Calculated properties

1. V_O+F near the SiO₂/relaxed Si₀.₂₅Ge₀.₇₅(001) interface, 0.0 Å from interface 1 on the amorphous SiO₂ side: hybrid DFT (HSE06) (remark: one site in one model; not checked against measurements) F dissociation energy to an interstitial site 8.6 Å into Si₀.₂₅Ge₀.₇₅, EF at EV of Si₀.₂₅Ge₀.₇₅ (positive if bound) 1.63 eV